Computed values

| compound | space group | case | method | remark | calculated bandgap [eV] | observed |
|---|---|---|---|---|---|---|
| rhombohedral Pu$_2$ZnPd$_3$ | R-3m, rhombohedral | - | hybrid DFT (HSE06) | - | 0.00 | - |
| trigonal Rb$_2$HfF$_6$ | P-3m1, trigonal | (11-20) face, 9.1 Å film | N12-SX | - | 7.93 | - |
| monoclinic Ga$_4$N$_2$PAs | Cm, monoclinic | (010) face, 5.3 Å film | DFT-PBEsol | - | 0.76 | - |
| trigonal SnBiTe$_3$ | P-31m, trigonal | - | TASK | - | 0.62 | - |
| trigonal Nb$_3$TeI$_7$ | P3m1, trigonal | two-dimensional (2D) nanosheet, 1 layer | HSE12s | - | 1.34 | - |
| AuCuZn2 | Pmmn | - | DFT (r2SCAN) | - | 0.00 | - |
| rhombohedral ordered Cd$_{0.2}$Zn$_{0.8}$S$_{0.4}$Se$_{0.6}$ | R3m, rhombohedral | (11-20) face, 4.0 Å film | hybrid DFT (HSE06) | - | 3.40 | - |
| Heusler ScCu$_2$Ga | Fm-3m, cubic | (110) face, 10.8 Å film | DFT-PBEsol | - | 0.00 | - |
| rhombohedral MgVN$_2$ | R-3m, rhombohedral | (11-20) face, 8.7 Å film | hybrid DFT (HSE06) | doubtful | 0.55 | - |
| mu-Nb$_6$Ni$_7$ | - | (10-11) face, 12.4 Å film | hybrid DFT (HSE06) | - | 0.00 | - |
| Ti5Ta | P-62m | (10-10) surface, 8.7 Å film | DFT-PBEsol | - | 0.00 | - |
| orthorhombic YLuSc$_2$In$_2$O | Cmcm, orthorhombic | - | DFT (r2SCAN) | - | 0.00 | - |
| trigonal RhPd | P3m1, trigonal | (11-20) face, 6.8 Å film | hybrid DFT (HSE06) | - | 0.00 | - |
| Sc$_2$PtPdGa$_4$ | - | thin film exposing the (010) face, about 8 Å thick (on the ordered crystal's own axes), with Al for the outermost Ga | hybrid DFT (HSE06) | - | 0.00 | - |
| rhombohedral MgSnO$_3$ | R3c, rhombohedral | - | hybrid DFT (HSE06) | - | 4.21 | MgSnO3 (phase not stated): optical gap = 3.38 eV (film, direct allowed, spray-deposited from 1:1 Mg:Sn solution, annealed at 500 C, Tauc plot) |
| rhombohedral ordered AlP$_{0.4}$Sb$_{0.6}$ | R3m, rhombohedral | (11-20) face, 6.2 Å film | hybrid DFT (HSE06) | - | 0.66 | - |